DFT results

r²SCAN-D4//PBE0-D3(BJ) predicts that the gas-phase reaction Be(OEt)2 → BeH(OEt) + MeCHO (remark: not checked against measurements) has an enthalpy change of the reaction at 298 K of 201.0 kJ mol⁻¹.
ωB97M-V//PBE0-D3(BJ) gives the gas-phase reaction SiMe3Cl + HF → SiMe2FCl + CH4 an enthalpy change of the reaction at 298 K of -144.9 kJ mol⁻¹, a ΔG_rxn at 298 K and 1 bar of -146 kJ mol⁻¹, a ΔG_rxn at 500 K and 1 bar of -147 kJ mol⁻¹ and a ΔG_rxn at 700 K and 1 bar of -146 kJ mol⁻¹.
PBE0-D3(BJ)//ωB97X-D3(BJ) gives the exchange reaction InF3(g) + Si2H6(g) → InHF2(g) + SiH3SiH2F(g) (remark: not checked against measurements) a ΔH of reaction at 298 K of -99.1 kJ mol⁻¹.
CCSD(T)//ωB97X-D3(BJ) predicts that the gas-phase reaction Al(CH3CH(CH3)O)(CH3)2 + Si(OH)(NH2)3 → Al(OSi(NH2)3)(CH3)2 + CH3CH(CH3)OH (second reactant: a molecular model of a silanol on nitride; surface modeled: silicon nitride) (remark: not checked against measurements; the new group bends back onto the metal, which a surface may not allow) has a ΔH of reaction at 298 K of -61.8 kJ mol⁻¹.
PBE0-D3(BJ)//ωB97X-D3(BJ) predicts that the gas-phase reaction MoO2Br2 + SiH3OH → MoO(OSiH3)(OH)Br2 (second reactant: a molecular model of a lone silanol, in its smallest model; surface modeled: silica) (remark: not checked against measurements) has a ΔH of reaction at 298 K of -20.4 kJ mol⁻¹.
ωB97M-V//PBE0-D3(BJ) predicts that the gas-phase reaction Ni(CH2CHCH2)2 → NiH(CH2CHCH2) + CH2CCH2 (remark: not checked against measurements) has a molar reaction enthalpy at 298 K of 291.3 kJ mol⁻¹.
PW6B95-D3(BJ)//ωB97X-D3(BJ) predicts that the gas-phase abstraction Si(OCH3)4 + H → Si(OCH2)(OCH3)3 + H2 has a ΔH of reaction at 298 K of -30.7 kJ mol⁻¹.
PW6B95-D3(BJ)//ωB97X-D3(BJ) gives the homogeneous gas-phase protolytic reaction between Al(CH3)2Cl and N2H4 producing Al(NH2NH)(CH3)2 and HCl a ΔH of reaction at 298 K of 72.0 kJ mol⁻¹.
r²SCAN-D4//PBE0-D3(BJ) predicts that the gas-phase reaction La(NHMe)3 → LaH(NHMe)2 + HN=CH2 (remark: not checked against measurements) has an enthalpy change of the reaction at 298 K of 210.4 kJ mol⁻¹.
rev-vdW-DF2//PBE0-D3(BJ) predicts that the gas-phase reaction Al(N(CH3)2)2Cl → Al(N(CH3)2)Cl + N(CH3)2 (remark: not checked against measurements) has a molar reaction enthalpy at 298 K of 351.9 kJ mol⁻¹.
ωB97M-V//ωB97X-D3(BJ) gives the gas-phase reaction WCl5 + Si(OH)(OSiH3)3 → W(OH)Cl4 + SiCl(OSiH3)3 (second reactant: a molecular model of a lone silanol; surface modeled: silica) (remark: not checked against measurements; strong spin-orbit coupling is left out) a ΔH of reaction at 298 K of -5.5 kJ mol⁻¹, a free enthalpy of reaction ΔrG at 100 °C and 1 bar of -11.6 kJ mol⁻¹, a free enthalpy of reaction ΔrG at 200 °C and 1 bar of -13.3 kJ mol⁻¹, a free enthalpy of reaction ΔrG at 300 °C and 1 bar of -15.0 kJ mol⁻¹ and a free enthalpy of reaction ΔrG at 400 °C and 1 bar of -16.7 kJ mol⁻¹.
PW6B95-D3(BJ)//ωB97X-D3(BJ) predicts that the gas-phase reaction Ru(cyclo[CHCHCHCHN])(EtCp) + Si(NH2)4 → Ru(NHSi(NH2)3)(EtCp) + cyclo[CHCHCHCHNH] (second reactant: a molecular model of an amino group; surface modeled: silicon nitride) (remark: not checked against measurements; the new group bends back onto the metal, which a surface may not allow) has a ΔH of reaction at 298 K of 108.9 kJ mol⁻¹.
CCSD(T)//ωB97X-D3(BJ) gives the gas-phase insertion WOF4 + SiCl2 → WO(SiCl2F)F3 (remark: the same calculation in ωB97M-V missed its lab check on transition metals' reaction enthalpies) a ΔH of reaction at 298 K of -148.5 kJ mol⁻¹.
ωB97M-V//PBE0-D3(BJ) predicts that the gas-phase reaction Nb(CH3)3Cl2 → Nb(CH3)3Cl + Cl (remark: not checked against measurements) has a molar reaction enthalpy at 298 K of 365.3 kJ mol⁻¹.
PW6B95-D3(BJ)//ωB97X-D3(BJ) gives gas-phase H2O activation by Ru(dmbd)(CO)2 to form the oxidative addition product RuH(dmbd)(OH)(CO)2 (dmbd: 2,3-dimethylbutadiene) (remark: the same calculation in ωB97M-V missed its lab check on transition metals' reaction enthalpies; a species has a lower, rearranged form) a ΔH of reaction at 298 K of 14.4 kJ mol⁻¹.
r²SCAN-D4//PBE0-D3(BJ) predicts that the gas-phase reaction SiMe3(NC4H8) + H2O → SiMe3(OH) + pyrrolidine (NC4H8: pyrrolidino) (remark: not checked against measurements) has an enthalpy change of the reaction at 298 K of -41.7 kJ mol⁻¹.